Calculated properties

TASK run on O vacancy with added H near the interface of amorphous SiO2 on β-Ga2O3(-201), β-Ga2O3, d = 1.0 Å from interface 1 (remark: one site in one model; a metastable level in HSE06; the same calculation in HSE06 missed its lab check) finished: (0/-1) CTL referenced to the VBM of β-Ga2O3 = 3.74 eV
TASK run on C on O's site with added H near the interface of amorphous Al2O3 on β-Ga2O3(-201), β-Ga2O3, d = 0.8 Å from interface 1 (remark: one site in one model; the passivant doesn't stay bonded at the defect; includes a wider rearrangement of the stack; an unsure charge correction; the same calculation in HSE06 missed its lab check) finished: (+5/+1) CTL referenced to the VBM of β-Ga2O3 = 2.01 eV